Compound	Symmetry	Functional	Density of states within about 0.2 eV of the Fermi level [states/eV per atom]	Spin polarisation near the Fermi level [%]	Largest spin moment on one atom [μB]
Mn₂VS₄	C2/m	PBEsol	0.757	-35.24	2.035